The (110) facet of RuCuGa₂ in P4/mmm (thickness t = 8.8 Å) was studied in r2SCAN, where its density of electronic states g(E) within roughly 0.2 eV on either side of the Fermi level equals 0.446 states/eV per atom.